DFT results

NaCrP₂S₇ (C2)
functional: PET-OMat-S (machine-learned potential)
min. optical phonon freq. at Γ (imag. as negative): 39.22 cm^-1

Hf₂ZrNbO₈ (P4̄m2)
functional: MACE-MPA-0 (machine-learned potential)
min. optical phonon freq. at Γ (imag. as negative): -36.23 cm^-1